Crystal  Space group  Method  Result
YCuSnSe2S  Cmcm  r²SCAN  absolute value of eQV_zz/h at the sulfur nucleus 10.3 MHz; highest NQR transition frequency for S 5.48 MHz
VCu3Zn2  #123  r²SCAN  lightness (L*) 81; a* value 0.00; CIELAB b* -1; colour coordinate C* (CIELAB) 1
Ca3In3SnBi2  #189  r2SCAN+rVV10  Drude plasma energy ħΩ_p 4.01 eV; RMS Fermi velocity 6.49 ×10⁵ m/s; ρ·λ 21.4 ×10⁻¹⁶ Ω m²; minimum plasma frequency 3.08 eV; maximum plasma frequency 4.40 eV; electrical resistivity times electron mean free path (ρ·λ) for transport along the best axis 17.9 ×10⁻¹⁶ Ω m²
Ba2Pt4Zn3Ga  #115  r²SCAN  ρλ figure of merit along the worst transport axis 40.2 ×10⁻¹⁶ Ω m²
Ba2InCrTe5  Cmc21  r2SCAN+rVV10  average QTAIM atomic volume of Ba 28.6 Å^3; average QTAIM atomic volume of In 23.3 Å^3; average QTAIM atomic volume of Cr 13.8 Å^3; average QTAIM atomic volume of Te 43.0 Å^3
Ba2CaIn3Sn4  #115  r²SCAN  spectral reflectance R(λ) at 450 nm 53 %; spectral reflectance R(λ) at 550 nm 54 %; spectral reflectance R(λ) at 633 nm 56 %; spectral reflectance R(λ) at 650 nm 56 %
Pd3Se4  #227  r²SCAN  occupation n_4d per Pd atom 8.9; band center ε_4d − E_F of occupied Pd states -3.66 eV; occupation n_4p per Se atom 4.3; band center ε_4p − E_F of occupied Se states -3.91 eV
PdPt2Zn4  I4/mmm  r²SCAN  average volume per atom 15 A^3/atom
Sc5TiAs6  #12  r²SCAN  absorptive part of the interband relative permittivity at 3 eV 13; absorptive part of the interband relative permittivity at 5 eV 9.1
rhombohedral SmOF  -  r²SCAN  B/G 2.13; speed of longitudinal sound waves 5.63 km/s; transverse wave speed c_T 3.03 km/s; Debye sound velocity v_D 3.38 km/s; θ_D 416 K; glass limit of κ_lat 1.1 W/m·K
BaTl3  #63  r²SCAN  Re(ε) at 633 nm -11; imaginary dielectric function ε_2(633 nm) 18
Sc6Rh5In  #71  r²SCAN  ρλ figure of merit along the worst transport axis 20.1 ×10⁻¹⁶ Ω m²